Calculated properties

| Compound | System | Functional | Remark | Isotropic ¹⁷O hyperfine coupling a [MHz] | Axial ¹⁷O hyperfine coupling b (A∥ = a + 2b) [MHz] | Quadrupole coupling eQVzz/h of ¹⁷O [MHz] | Net spin on the atom (in its Voronoi cell) [electrons] |
|---|---|---|---|---|---|---|---|
| baddeleyite-type hafnium oxide | Y-for-Hf substitution neighboring a Ti-for-Hf substitution, charge 0, spin 1/2, about C1 symmetry, nucleus: O with 1 Ti at 1.87 Å, 1 Hf at 2.13 Å and 1 Y at 2.46 Å, 2.26 Å from the atom with the most spin | DD-PBE0 on HSE06 geometries | a lower, rearranged state exists | -37.6 | -45.2 | -4.41 | 0.280 |